r²SCAN+rVV10//rev-vdW-DF2 predicts that SiH(ads) → H(ads) + Si(ads) on Ru(0001) at 11.8 nm⁻² O precoverage (supercell area of 1.02 nm²) (remark: the same calculation in rev-vdW-DF2 missed its lab check on clean surfaces' barriers; the barrier may be too high, as the path starts above the reactants' lowest state) has an intrinsic activation energy of the surface step, from the adsorbed reactant of 0.69 eV, an activation barrier for the back reaction starting from separately adsorbed products of 0.19 eV and a difference in gas-referenced transition-state energy between the covered and clean surfaces (covered − clean) of 1.60 eV.